Simulation summary

Q: What does OFR2 give for RhIrSr$_{6}$ (No. 38)?
A: The density of states within about 0.4 eV of the Fermi level is 0.613 states/eV per atom.

Q: What does r²SCAN give for a substitutional Na impurity at the Ca site in CaSrSi$_{4}$ (No. 119) (1 out of 5)?
A: The density of states within about 0.4 eV of the Fermi level is 0.292 states/eV per atom.

Task: estimate the HSE12s result for a neutral Ge interstitial in MgVGe (P4/nmm) (24-atom cell).
Answer: density of states within about 0.4 eV of the Fermi level 0.231 states/eV per atom

Q: What does HSE06 give for Ti$_{2}$Se$_{3}$ (No. 11) (remark: doubtful: the average over energy may be far from the value at the Fermi level itself, and can even change the other way)?
A: The density of states within about 0.4 eV of the Fermi level is 0.251 states/eV per atom.

Q: What does r²SCAN give for In$_{2}$Sc$_{3}$Te$_{6}$ (No. 12)?
A: The density of states within about 0.4 eV of the Fermi level is 0.253 states/eV per atom.

Task: estimate the PBEsol result for AlNi$_{6}$Fe (No. 123).
Answer: density of states within about 0.4 eV of the Fermi level 0.818 states/eV per atom, spin polarisation near the Fermi level -30.52 %, largest spin moment on one atom 2.789 μB, magnetocrystalline anisotropy (positive for an easy axis) 0.007 meV/atom, magnetocrystalline anisotropy per volume (positive for an easy axis) 0.102 MJ/m³ and orbital moment of the most magnetic element 0.049 μB

Q: What does PBEsol give for Ga substituting for Ti in CaTi2O4 (Cmcm) (1 in 12)?
A: The density of states within about 0.4 eV of the Fermi level is 0.404 states/eV per atom.

Q: What does BLYP give for BaAuGe (P63/mmc)?
A: The density of states within about 0.4 eV of the Fermi level is 0.739 states/eV per atom.

Task: estimate the r²SCAN result for neutral antisite Se on the Te sublattice (4-fold site) in BaTeSe (No. 44) (supercell of 36 atoms).
Answer: density of states within about 0.4 eV of the Fermi level 0.171 states/eV per atom

Q: What does rev-vdW-DF2 give for Pt$_{12}$Te$_{15}$I (No. 160)?
A: The density of states within about 0.4 eV of the Fermi level is 0.365 states/eV per atom.

Task: estimate the PBEsol result for a substitutional Sn impurity at the Al site in BiAlS$_{2}$ (No. 12) (1 out of 8).
Answer: density of states within about 0.4 eV of the Fermi level 0.137 states/eV per atom

Q: What does HSE06 give for Ti6CN (P-31c)?
A: The density of states within about 0.4 eV of the Fermi level is 0.548 states/eV per atom.